DFT results

Cr incorporated on the Al sublattice in sapphire (aluminum(III) oxide) (defect conc. 1E20/cm3, q = -1, 4 unpaired e⁻, directional avg., excl. free-carrier scattering) was studied in r2SCAN + T-matrix and Boltzmann transport (remark: this method missed its lab check on dopants that give free carriers; the defect's scattering is probably a little low; leaves out scattering by the defect's spin or reorientation), where its lattice thermal conductivity at room temperature with a boundary scattering length of 20 nm equals 11.1 W/m·K, its lattice thermal conductivity at room temperature with a boundary scattering length of 100 nm equals 16.9 W/m·K and its lattice thermal conductivity at room temperature with a boundary scattering length of 1000 nm equals 23.9 W/m·K.
Mg incorporated on the Hf sublattice in monoclinic hafnium(IV) oxide (P21/c, No. 14) (defect charge +1, spin moment 1 μB, n_def = 1×10²⁰ cm⁻³, scattering by free carriers excluded, direction-averaged) was studied in r2SCAN + T-matrix and Boltzmann transport (remark: this method missed its lab check on dopants that give free carriers; the defect's scattering is probably a little low; leaves out scattering by the defect's spin or reorientation; the host's anharmonic force constants fit less well than usual; rough, as a distortion around the defect is nearly unstable), where its lattice thermal conductivity at room temperature with a boundary scattering length of 20 nm equals 4.20 W/m·K, its lattice thermal conductivity at room temperature with a boundary scattering length of 100 nm equals 5.77 W/m·K and its lattice thermal conductivity at room temperature with a boundary scattering length of 1000 nm equals 7.60 W/m·K.
Within PBEsol (partly with r2SCAN force constants) + T-matrix and Boltzmann transport, Pt incorporated on the Ga sublattice in gallium monoarsenide ([defect] = 1×10²⁰ cm⁻³, q = +1, ignoring scattering from mobile carriers) (remark: the same calculation in r2SCAN missed its lab check on dopants that give free carriers; rough, as its electronic state depends on the k-points; the force constants are rough; sensitive to a small gap between the defect's levels) is found to have a lattice thermal conductivity at room temperature with defect scattering from the mass difference only of 22.2 W/m·K.
Al on C's site in 4H-SiC (P63mc) (4H polytype, hexagonal (h) C site, charge +3, 2 unpaired electrons, Al relaxed off the site, like an interstitial beside a vacancy, no free-carrier scattering, 1e20 defects/cm³) was studied in PBEsol (partly with r2SCAN force constants) + T-matrix and Boltzmann transport (remark: the same calculation in r2SCAN missed its lab check on dopants that give free carriers; the defect's scattering is probably a little low; leaves out scattering by the defect's spin or reorientation; from a small supercell, whose images affect the defect strongly), where its phonon thermal conductivity normal to the c-axis at room temperature equals 128 W/m·K and its κph(300 K) along c equals 105 W/m·K.
Within PBEsol (partly with r2SCAN force constants) + T-matrix and Boltzmann transport, B incorporated on the In sublattice in IGZO (R3m, No. 160) (charge state +3, 1 unpaired e⁻, B relaxed off-site, ordered model, free-carrier scattering excluded, Nd = 1×10²⁰ cm⁻³, averaged over directions) (remark: the same calculation in r2SCAN missed its lab check on dopants that give free carriers; leaves out scattering by the defect's spin or reorientation; the real, disordered material conducts heat much less well) is found to have a lattice thermal conductivity at room temperature with defect scattering from the mass difference only of 21.1 W/m·K.
La on B's site in zinc-blende BP (F-43m) (charge +1, 1 unpaired electron, La relaxed off the site, no free-carrier scattering, 1e20 defects/cm³) was studied in PBEsol (partly with r2SCAN force constants) + T-matrix and Boltzmann transport (remark: the same calculation in r2SCAN missed its lab check on dopants that give free carriers; leaves out scattering by the defect's spin or reorientation; rough, as its electronic state depends on the k-points; sensitive to a small gap between the defect's levels), where its lattice thermal conductivity at room temperature with defect scattering from the mass difference only equals 132 W/m·K and its phonon thermal conductivity at room temperature with defect-induced force-constant changes but no mass difference equals 133 W/m·K.